Simulation summary

La₂AgBi (P4/mmm, #123) by r2SCAN+rVV10 => DOS at the Fermi level 0.63 per eV per atom
CaNi₇O₁₂ (Im3̄, #204) by r2SCAN+U => DOS at the Fermi level 0.15 per eV per atom
YMg₂Zn (Cmcm, #63) by r2SCAN => DOS at the Fermi level 0.43 per eV per atom
V2Fe3Al3 (Immm) by r2SCAN => DOS at the Fermi level 0.50 per eV per atom
Zr₂NbC₃ (Pnma, #62) by r2SCAN => DOS at the Fermi level 0.25 per eV per atom
Ti6Ge2Sb (P-62m) by r2SCAN => DOS at the Fermi level 0.45 per eV per atom
TiFeAl (Pnma, #62) by r2SCAN => DOS at the Fermi level 0.44 per eV per atom
Ti₆RhBi₂ (P6̄2m, #189) by r2SCAN => DOS at the Fermi level 0.46 per eV per atom
Ni₃Te₂ (C2/m, #12) by r2SCAN+rVV10 => DOS at the Fermi level 0.74 per eV per atom
Cr₃NiPt₁₂ (P4/mmm, #123) by r2SCAN => DOS at the Fermi level 1.23 per eV per atom
ZrRh₅Ga₄ (P4/mmm, #123) by r2SCAN => DOS at the Fermi level 0.34 per eV per atom
Y6SbP2S3 (C2/m) by r2SCAN => DOS at the Fermi level 0.30 per eV per atom